Crystal; Symmetry; Functional; Formation energy [eV/atom]; experiment
Y₆GaSe₅; C2/m, #12; r²SCAN+rVV10; -1.89; -
Hf4BN3; Pm-3m; r2SCAN; -1.69; -
ZrNbGa₆; P4/mmm, #123; r2SCAN; -0.43; -
Mg₁₃Ag₃; P6̄m2, #187; r2SCAN; -0.08; -
Y₂CoRu₃; R3̄m, #166; r2SCAN; -0.26; -
Zr₅C₃N₂; R3̄m, #166; PBEsol; -1.36; -
ZrCo3B2; P6/mmm; r2SCAN; -0.47; -
KTaB₂O₆; Pmn2₁, #31; r2SCAN; -2.77; -
CuCdAlTe₃; Cm, #8; r2SCAN; -0.46; -
NaCa₄Ti₄NbSi₅O₂₅; P1, #1; r²SCAN+U; -3.29; -
rock-salt LaN; Fm-3m; r²SCAN+rVV10; -1.58; formation enthalpy -301.5 kJ/mol, or -1.562 eV/atom (298 K)
Ba6Ga2O8(O2); I4/m; r2SCAN; -2.55; -